Simulation summary

Compound & Symmetry & Theory & Result \\
\hline
AcNiIrO$_{6}$ & P312 & DFT-HSE06 & largest sphere-integrated Ir moment magnitude 1.16 Bohr magnetons; largest sphere-integrated Ni moment magnitude 0.92 Bohr magnetons; largest sphere-integrated O moment magnitude 0.29 Bohr magnetons \\
CsPa2S5 & Immm & DFT-HSE06 & largest sphere-integrated Pa moment magnitude 0.92 Bohr magnetons \\
Li$_{3}$Cu$_{4}$NiO$_{8}$ & C2/m & DFT-HSE06 & largest sphere-integrated Cu moment magnitude 1.01 Bohr magnetons; largest sphere-integrated Ni moment magnitude 0.90 Bohr magnetons; largest sphere-integrated O moment magnitude 0.20 Bohr magnetons \\
K$_{3}$Na$_{2}$AlF$_{9}$ & P$\bar{3}$m1 & DFT-HSE06 & largest sphere-integrated F moment magnitude 0.35 Bohr magnetons \\